Simulation summary

With r²SCAN, we obtain for interstitial hydrogen in amorphous indium magnesium zinc oxide (In:Mg:Zn = 3:1:2) (charge -1, with H bonded to In at 1.77 Å, Zn at 2.05 Å, In at 2.38 Å, and 2.36 Å from the nearest O) (remark: a learned potential made the glass; this method's wavenumbers just missed their lab check) a highest harmonic wavenumber of H of 1644 cm-1 and a Bader charge of H of -0.44 e.